Simulation summary

Formula, Symmetry, Case, Method, Remark, Result
AgCdInS3, Cm, "Ag vacancy, in the growth that favours it most", r²SCAN+rVV10 with HSE06 band edges, further charges may be stable, midgap formation energy 0.76 eV
RbTiO(PO4), Pna21, "Cl on O's site, site 4a at 0.22 0.55 0.68", r²SCAN with HSE06 band edges, -, unpaired-spin count for q = +1 0.00; unpaired-spin count for q = 0 1
NiV₂O₆, P-1, "(010) surface plane, outermost layer 3 O, subsurface V, from the bulk band edges", HSE06, -, ionisation energy 8.61 eV
Mg2CdZnSe4, I-42m, N on Se's site, DD-RSH-CAM, -, (+2/+1) CTL above the VBM 0.33 eV; (+2/+1) CTL below the CBM 3.13 eV; (+1/-1) CTL above the VBM 1.05 eV; (+1/-1) CTL below the CBM 2.41 eV
U₄Al₇Si₅, I4/mmm, "(101) surface plane, outermost layer a half layer of Al₂Si₂, subsurface U₂Al", r2SCAN, -, surface energy 1.36 J/m^2
MnSiF₆, R-3, "(01-12) surface plane, outermost layer F, subsurface 2 F", r²SCAN+U, -, outward relaxation of surface F atoms relative to the slab center 0.02 Å
As₂SeS₂, P2₁/c, "fluorine at the sulfur position, Wyckoff 4e, fractional coordinates (0.37, 0.63, 0.38), defect formation energy minimized over allowed chemical potentials", r²SCAN+rVV10 with HSE06 band edges, further charges may be stable, midgap formation energy 0.81 eV
BeSnSb2, I-42d, "(110) surface, ending in Sb over BeSn", r²SCAN+rVV10, -, outward relaxation of surface Sb atoms relative to the slab center 0.11 Å
Mg₂CoH₅, P4/nmm, "(101) surface plane, outermost layer Mg₂H₃, subsurface 2 H, from the bulk band edges", HSE06, -, ionisation energy 3.45 eV
Ga₂GeTe, I-42d, fluorine at the tellurium position, r²SCAN+rVV10 with HSE06 band edges, -, "zero-phonon energy for hole capture at a centre of charge 0 0.71 eV; lattice relaxation energy for hole capture by the 0 charge state 0.38 eV; mean energy of the phonons coupled to hole capture by a centre of charge 0 14 meV; Huang–Rhys factor S (lower bound, hole capture, q = 0) 27.1; ΔEb (classical, nonradiative hole capture, q = 0) 0.07 eV"
diamond cubic Si, Fd-3m, C on Si's site next to interstitial Cu, HSE06, C_Si–Cu_i(0) is lower with its parts further apart; the host may rearrange around C_Si–Cu_i(-1), metastable (0/-1) CTL above the VBM 0.87 eV; metastable (0/-1) CTL below the CBM 0.27 eV
Y₂SiO₄S, Pbcm, "(011) surface plane, outermost layer O, subsurface S, from the bulk band edges", HSE06, -, ionisation energy 5.22 eV